DFT results

| Compound | Space group | System | Theory | Remark | Result |
|---|---|---|---|---|---|
| bond scission in HfCl4* yielding HfCl3* + Cl* on Si-terminated HfSi(210) (axes chosen so that b < c < a) | - | - | optB88-vdW//rev-vdW-DF2 | the same calculation in rev-vdW-DF2 missed its lab check | energy barrier for the surface reaction from the adsorbed initial state 0.38 eV; TS energy vs. gas-phase reactant -2.33 eV |
| one H substituting for O in amorphous In-Ga-Zn oxide (In:Ga:Zn = 1:3:6) | - | site average | HSE06 (relaxed in HSE06) + transition-state theory with r2SCAN prefactors | a learned potential made the glass; not checked against measurements | log10(rate/s⁻¹) at T = 100 °C, hydroxyl formation from H bound to metal, lowest-barrier hop, defect charge +1 -2.8; log10(rate/s⁻¹) at T = 250 °C, hydroxyl formation from H bound to metal, lowest-barrier hop, defect charge +1 1.7; log10(rate/s⁻¹) at T = 400 °C, hydroxyl formation from H bound to metal, lowest-barrier hop, defect charge +1 4.2 |
| clean (10-10) surface of AlN | - | C atom (bonded to 3 H and N; one of 2 alike) of intact adsorbed SiMe3(NMe2), areal coverage of 1.08 per square nanometer | PBEsol ΔSCF on r2SCAN+rVV10 geometries | not checked against measurements; at best metastable, as a reacted form is lower | binding-energy offset of the C 1s XPS peak from that of C bonded to 3 H and one N in gas-phase N-(trimethylsilyl)dimethylamine -0.30 eV |
| gallium arsenide | F-43m, no. 216 | P substituting for Ga at the As core of a 90° Shockley partial, Burgers vector 1/6⟨112⟩, line along ⟨110⟩, glide plane (111), core structure: glide set, with the double-period reconstruction, one defect per 16.0 Å of line | r2SCAN | this method missed its lab check in Si; the core shifts or is rebuilt, so it depends on the defects' spacing; includes the potential of a charged line, which depends on the cell | defect–dislocation interaction energy at EF = Eg/2 above the VBM, attraction counted as positive, charge -1 at the core and +2 in bulk 1.26 eV |
| amorphous InGaZnO_x (In/Ga/Zn molar ratio 5/1/6) | - | Zn atom (neighbours O at 1.97, 2.02, 2.02 and 2.05 Å; H at 1.78 Å; nearest metal Zn at 2.76 Å; 1.78 Å from the defect) at interstitial H (charge 0; as H on metal; nearest metals Zn at 1.8 Å, Zn at 1.9 Å, In at 2.1 Å, Zn at 2.1 Å and In at 3.2 Å) | r2SCAN | a learned potential made the glass; the structure isn't a minimum in HSE06; this form is never the stable one in HSE06 | s-projected atomic spin population (PAW sphere) -0.006 electrons; p contribution to the atom's net spin in its projector augmented-wave (PAW) sphere -0.003 electrons; d spin density integrated over the atom's PAW sphere 0.056 electrons |
| gas-phase electron-impact dissociative ionization e + C2F5Br → C2F5⁺ + Br + 2e | - | parent molecule: bromopentafluoroethane | CCSD(T)//ωB97X-D3(BJ) | - | 0 K thermochemical limit for the reaction 12.17 eV |
| 180° polarization domain wall on (10-10) in wurtzite-structure Al0.926Sc0.037B0.037N | - | zigzag-type IDB*, one random solid-solution snapshot, N = 216 sites | PBEsol on r2SCAN+rVV10 geometries | not checked against measurements | domain wall energy 236 mJ/m²; mean energy barrier for one-step propagation of a planar domain wall 478 mJ/m² |
| Σ51 (117)[1-10] symmetric tilt grain boundary in fcc Cu | - | - | r2SCAN | - | minimum Cu-Cu distance 2.38 Å |
| amorphous Al2O3 with 7.2 OH/nm² | - | bis(ethylbenzene)molybdenum adsorbed on a full inhibitor layer of bis(dimethylamino)dimethylsilane (bound by SiMe2(NMe2)2 + H* → SiC4H12N* + C2H7N; 1.8 per nm²), 1.11 nm² surface unit cell | transition-state theory on optB88-vdW//r2SCAN+rVV10 | not checked against measurements; crowded by its periodic images; one patch of a glass that a learned potential made; the slab has a lower form; with estimated vibrations | Arrhenius activation energy for molecular desorption (250 °C) 0.96 eV; log10(k_des/s⁻¹) for molecular desorption at 150 °C 7.0; log10(k_des/s⁻¹) for molecular desorption at 250 °C 9.2; log10(k_des/s⁻¹) for molecular desorption at 350 °C 10.7 |
| WHF2⁻ formation by electron attachment to gas-phase WH2F2 with loss of a neutral hydrogen atom | - | - | ωB97M-V//ωB97X-D3(BJ) | not checked against measurements; a ground state's spin is unsure | 0 K thermochemical limit for the reaction 1.82 eV |
| interstitial H in amorphous In-Ga-Zn oxide (In:Ga:Zn = 2:1:3) | - | 162-atom sample no. 7 | HSE06 (relaxed in HSE06) + transition-state theory with r2SCAN prefactors | a learned potential made the glass; the activation energy is too high, to judge by measurements | Ea from an Arrhenius fit of the defect diffusivity over 100–400 °C, charge state +1 1.24 eV; base-10 logarithm of the diffusivity prefactor D0 in cm²/s in the +1 charge state, 100–400 °C -1.4 |
| reaction N2* → 2 N* on C54-TiSi2(131) | - | - | non-spin-polarized r2SCAN+rVV10//rev-vdW-DF2 | the same calculation in rev-vdW-DF2 missed its lab check; these minima needn't be the lowest | ΔE‡_fwd relative to the local minimum adjoining the TS on the reactant side 0.473 eV; reverse activation barrier from the local minimum immediately after the transition state 1.741 eV |
| hydrogenated amorphous silicon, with 10% H (modelled as H12Si108) | - | reaction Si-Si + H2O → Si-OH + H-Si of one molecule with one Si-Si bond, at one 2.45 Å bond picked for a low transition state, with the attacked Si bonded to 1 H and 3 Si, and the leaving Si to 4 Si at angles of 109°, 119° and 122° to the bond | transition-state theory on r2SCAN+rVV10 | not checked against measurements; a learned potential made the glass; some cells of the glass have a lower form; no tunnelling or back reaction | log₁₀ of the pseudo-first-order rate constant per bond in s⁻¹, in equilibrium with gas at 1 bar and 400 °C 0.4; log₁₀ of the pseudo-first-order rate constant per bond in s⁻¹, in equilibrium with gas at 1 bar and 900 °C 2.5 |
| Fe3C-type Pd3Si | - | r2SCAN-relaxed structure, c < a < b | LAK | - | average Fermi velocity 4.75 ×10⁵ m/s |
| gaseous Ru(PF3)2 | - | name: bis(trifluorophosphine)ruthenium | r2SCAN-D4//ωB97X-D3(BJ) | a ground state's spin is unsure | singlet–triplet electronic energy gap (ES − ET) -0.03 eV |
| Te-doped Si (Fd-3m, 3.9×10²⁰ cm⁻³, 0.781 at.% substitutional Te) | - | periodically repeated neutral dopants, lattice constants fixed at the undoped r2SCAN values, no SOC | HSE06 on r2SCAN geometries | not checked against measurements | height of the Fermi level above the conduction band bottom for rigid-band doping of the pure crystal to the same free-electron density 0.243 eV; rigid-band density of states at the Fermi level of the undoped host at the same electron concentration 5.8e+21 per eV per cm³ |
| RuO⁻ formation by electron attachment to gas-phase Ru(O)H with loss of a neutral hydrogen atom | - | - | PBE0-D3(BJ)//ωB97X-D3(BJ) | not checked against measurements | 0 K thermochemical limit for the reaction 1.50 eV |
| dissociation of adsorbed N2H4 into 2 adsorbed NH2 on the Hf/N-terminated HfN(100) surface | - | - | r2SCAN+rVV10//rev-vdW-DF2 | the same calculation in rev-vdW-DF2 missed its lab check; the program warned about an electronic state | energy barrier for the surface reaction from the adsorbed initial state 0.28 eV; TS energy vs. gas-phase reactant -1.32 eV |
| Mo at the (11-22)[1-100] symmetric tilt grain boundary in hcp Ru | - | 1.06 solute atoms per nm² | RPBE | the same calculation in r2SCAN missed its lab check | segregation energy at the most stable site, relative to the most stable site in bulk Ru (negative = bound) -0.14 eV |
| anatase cell of 8 TiO2 units with 1 Al and 1 P occupying Ti positions | - | stress-free P1 structure, lowest-energy arrangement identified, parent anatase axes, a ≤ b | PBEsol | the same calculation in r2SCAN+rVV10 missed its lab check; the cell is polar, so this may be a frozen ferroelectric's response | soft-mode frequency along the a axis 119 cm^-1; soft phonon frequency for polarization along b 111 cm^-1; soft-mode frequency ωs in the c direction 249 cm^-1; soft-mode share of the a-axis lattice permittivity 0.10; relative weight of the soft mode in the phonon part of the permittivity (E ∥ b) 0.14; relative weight of the soft mode in the phonon part of the permittivity (E ∥ c) 0.18 |
| 180° polarization domain wall on (10-10) in wurtzite-structure AlP | - | IDB* zigzag inversion domain boundary, +3% biaxial strain perpendicular to the c axis | r2SCAN | not checked against measurements | domain wall energy 161 mJ/m²; domain-wall migration barrier per unit area 390.4 mJ/m²; difference in polarization between the domains on either side of the wall 172.9 μC/cm2 |
| the reaction CHC(CF3)O* → CF3CO* + CH* on Ir(211) | - | - | RPBE//rev-vdW-DF2 | not checked against measurements | ΔEr (each adsorbed species calculated separately) -0.51 eV |
| gaseous Ru(OH)3⁻ | - | singlet, anion of: trihydroxoruthenium | ωB97X-D3(BJ) | a ground state's spin is unsure | E_ZPE 1.111 eV; lowest vibrational frequency in the harmonic approximation 155 cm^-1; highest harmonic frequency 3761 cm^-1 |
| amorphous InGaZnO_x (In/Ga/Zn molar ratio 3/1/1) | - | O atom (of a hydroxyl; neighbours In at 2.13 Å (which has 6 O), In at 2.18 Å (6 O), In at 2.25 Å (6 O); H at 0.975 Å; 0.98 Å from the defect) at interstitial H (charge +1; as a hydroxyl; nearest metals In at 2.4 Å, In at 2.5 Å, In at 2.6 Å, Ga at 3.1 Å and In at 3.1 Å) | r2SCAN | such values missed their lab check; a learned potential made the glass | ¹⁷O NMR quadrupolar coupling parameter C_Q -5.61 MHz; quadrupole asymmetry parameter η 0.14 |